| Formula | Space group | Case | Theory | Calculated band gap [eV] | measured |
|---|---|---|---|---|---|
| Ni2Pt2GeSi3 | Pm | -0.8% uniaxial strain along [010] | GGA-PBE | 0.00 | - |
| GaInO3 | R3c | - | HSE06 | 3.40 | GaInO3 (β-Ga2O3 type, C2/m): band gap = 3.3 eV (approximate) |